Simulation summary

Compound; Symmetry; System; experiment; Method; Remark; Result
BiCaO3(010) slab; P21/c, no. 14; 12.0 Å slab; -; hybrid DFT (HSE06); -; surface energy γ 0.5 J/m2
monazite-type CaSeO4; -; neutral O vacancy (site 1 of 4), 24-atom simulation cell; -; DFT (PBEsol); -; "calculated largest eigenvalue gap in the neighborhood of the Fermi level 3.329 eV; calculated E_gap (HOMO-LUMO) 3.329 eV"
FeSrB(100) slab; P4/nmm, no. 129; 5.5 Å slab; -; DFT (PBEsol); -; work function Φ 3.1 eV
GaV2Ta; P4/mmm, no. 123; substitutional Si on the Ga site, substituted fraction x = 1/8; -; optPBE-vdW; doubtful: it includes the strain energy of another functional's geometry; substitution energy E_sub -0.5 eV
Nb2Ti2CN3; P4/mmm, no. 123; -; -; MACE-MPA-0 (machine-learned potential); -; "VRH shear modulus G 128.1 GPa; VRH Young's modulus 333.3 GPa; single-crystal elastic constant C11 457.9 GPa; single-crystal elastic constant C12 279.9 GPa; single-crystal elastic constant C13 123.4 GPa; single-crystal elastic constant C33 545.2 GPa"
GaPd3Sr2Ge4; C222, no. 21; substitutional K on the Sr site, substituted fraction x = 1/6; -; DFT (r2SCAN); doubtful: it includes the strain energy of another functional's geometry; substitution energy E_sub 1.9 eV
SnZnCu2S4; I-4, no. 82; substitutional Mn on the Zn site, substituted fraction x = 1/4; -; DFT (r2SCAN); -; "a 5.422 Å; cell parameter along the c axis 10.86 Å; average of the 4 shortest interatomic distances from the doping site 2.397 Å; lattice volume change on a per-atom basis 0.627 %"
Rb2Sb2SSe3; P1; Bi substituting for Se (site 2 of 3), 1 in 12; -; DFT (PBEsol); -; "total magnetization of the cell 1 μ_B; largest atomic spin magnetic moment 0.284 μ_B"
SrRuCoAs2; I-4m2; neutral Sr vacancy, 25-atom cell, from the pure elements; -; BEEF-vdW; -; formation energy 2.2 eV
AgRhTe4; P2/m, no. 10; -; -; DFT (PBEsol); -; density of states N(E) averaged over approximately EF ± 0.4 eV 0.413 states/eV per atom
ScOCl; Pmmn, no. 59; -; -; HISS; -; calculated minimum direct band gap 6.850 eV
HgCd5Se3Te3; P3m1, no. 156; neutral Te vacancy (site 2 of 3), pure-element reservoirs, 36-atom supercell; -; DFT (PBEsol); doubtful: two programs disagree under PBEsol; formation energy 2.1 eV
PdZr2S4; I41/amd, no. 141; neutral antisite Zr on the Pd sublattice, 28-atom simulation cell; -; rVV10; doubtful; "total magnetization of the cell 0.346 μ_B; largest atomic spin magnetic moment 0.029 μ_B"
Pd2Y3; P4/mbm, no. 127; neutral antisite Pd on the Y sublattice (4-fold site), 30-atom simulation cell; -; DFT (r2SCAN); -; "average outward movement of the atoms coordinating the defect site 0.095 Å; displacement d_max of the most displaced host atom 0.265 Å"
Cd3O2Cl2(001) slab; P21/c, no. 14; 8.9 Å slab; -; r2SCAN+D4; -; electron affinity (EA) 4.5 eV
ZrO2; C2/m, no. 12; -; ZrO2 (phase not stated): band gap 5.8 eV (indirect); TASK; -; calculated energy gap 5.4 eV
Sn2STe; Pmc21, no. 26; -; -; DFT (r2SCAN); -; V/N 30 A^3/atom
PdPt2Sr4; R-3m, no. 166; -; -; DFT (r2SCAN); -; formation energy from the elements -0.7 eV atom⁻¹
GaZn2Rh; P63/mmc, no. 194; neutral antisite Rh on the Ga sublattice, pure-element reservoirs, 32-atom supercell; -; DFT (PBEsol); doubtful; formation energy -0.2 eV
MoAl; Fd-3m; Ge substituting for Al, 1 in 16; -; DFT (r2SCAN); -; substitution energy E_sub 1.2 eV
Bi2CaO6; P-31m, no. 162; -; -; hybrid DFT (HSE06); -; calculated energy gap 2.8 eV
AlIn2Si3C3N3; P31m; -; -; DFT (PBEsol); -; "longitudinal sound speed in the polycrystalline material 8.260 km s⁻¹; S-wave velocity of the polycrystalline material 4.796 km s⁻¹; θD^el 696.1 K"
Nb2Co3Sn; -; (10-10) film, about 9 Å thick (on the ordered crystal's own axes), with Rh for the outermost Co; -; hybrid DFT (HSE06); -; calculated energy gap 0.0 eV
Y4RuNi3; P4/mmm; (110) surface, 11.8 Å film; -; hybrid DFT (HSE06); -; calculated energy gap 0.0 eV
Na2KCsTe2(10-10) slab; P-3m1, no. 164; 9.3 Å slab; -; hybrid DFT (HSE06); -; calculated energy gap 2.0 eV
V2W2S7Se; Cm, no. 8; neutral W vacancy (next to 5 S and 1 Se), pure-element reservoirs, 24-atom supercell; -; rVV10; doubtful: it relaxed to a cell whose proportions differ from the given one's by over 8%; formation energy 4.9 eV
LaAcS4; Cm, no. 8; -; -; DFT (PBEsol); -; lowest ω_opt(Γ) (< 0 if imaginary) 63.85 1/cm
Al3Cu2Ag2; R3m, no. 160; -; -; DFT (LDA); -; density of states N(E) averaged over approximately EF ± 0.4 eV 0.276 states/eV per atom
Pd3Co2(10-11) slab; R-3m, no. 166; 4.6 Å slab; -; PBEsol+DMFT; -; "maximum long-time d-shell magnetic moment in the paramagnetic phase 1.608 μ_B; largest instantaneous d-electron local moment 1.905 μ_B; QP mass enhancement 3.783"
Ag2PdSn; P-6m2; Li substituting for Pd, 1 in 9; -; hybrid DFT (HSE06); -; substitution energy E_sub -0.7 eV
PtCoFe14; Pm-3m, no. 221; neutral antisite Pt on the Fe sublattice (site 3 of 3), 32-atom simulation cell; -; r2SCAN+rVV10; -; "density of states N(E) averaged over approximately EF ± 0.4 eV 0.486 states/eV per atom; near-EF spin polarization -45.34 %; total magnetization of the cell 78.56 μ_B; largest atomic spin magnetic moment 2.944 μ_B"
wolframite-type TaScO4; -; substitutional Mn on the Ta site, substituted fraction x = 1/8; -; DFT (PBEsol); -; substitution energy E_sub 6.2 eV